1. LaMg2Cu2 (space group No. 139): PBEsol (remark: without LO-TO splitting) highest optical phonon frequency at Γ 308 cm-1